First-principles data

| Crystal | Symmetry | Functional | Lowest zone-centre optic mode frequency (negative when imaginary) [1/cm] |
|---|---|---|---|
| K4NiSb2S8 | P-1 | LDA | 38.60 |